the gas-phase dissociative electron attachment e⁻ + TiF3Cl → TiF2Cl⁻ + F | PBE0-D3(BJ)//ωB97X-D3(BJ) (remark: not checked against measurements; a ground state's spin is unsure) | thermodynamic energy threshold E_thr at 0 K: 4.06 eV